First-principles data

| Formula | Space group | System | Theory | Remark | Result |
|---|---|---|---|---|---|
| hydroxylated monoclinic ZrO2(-111) surface (4.5 bridging OH/nm²) | - | S atom (bonded to H and C, and to Zr of the surface) of intact adsorbed PhSH, coverage 0.75 per nm² | r²SCAN on r²SCAN+rVV10 geometries | at best metastable, as a reacted form is lower | Bader atomic charge q(S) in the electronic ground state 0.03 e; atoms-in-molecules (AIM) charge on S with the core vacancy present and its charge counted -0.06 e; screening electrons gained by the adsorbate with the core hole (Bader count, which overstates charge transfer) 0.15 |
| Ni2Si | Pnma | interstitial sulfur atom (S_{i}), another low site, S next to 4 Ni and 2 Si, host Si displaced off the lattice sites, 1.04 Å from the nearest ideal Si site | r2SCAN | - | Bader charge on S -1.05 e; S Bader volume 13.6 Å^3 |